First-principles data

Compound	Symmetry	System	Functional	Remark	Result
Pb3Ge2Sn	P3m1	-	DFT (r2SCAN)	-	density of states within about 0.2 eV of the Fermi level 0.180 states/eV per atom
ordered ZnS0.5Se0.5	P3m1, #156	-1.5% isotropic strain within the (0001) plane	MACE-MPA-0 (machine-learned potential)	-	volume 21.5 Å³ per atom
Sb4S4BrI3	Pm	-0.5% uniaxial strain along [001]	PBE+D3	doubtful	hole mass (harmonic mean over directions) 1.306 m_e
CoNi4Si10	R-3m, #166	uniaxial strain ε = -1.5% along [0001]	DFT (r2SCAN)	-	lattice constant a 3.799 Å; lattice constant c 45.70 Å; density 5.011 g/cm³; mean distance to the nearest neighbour 2.286 Å; shortest distance from Ni to its first shell of neighbours 2.281 Å; longest distance from Ni to its first shell of neighbours 2.347 Å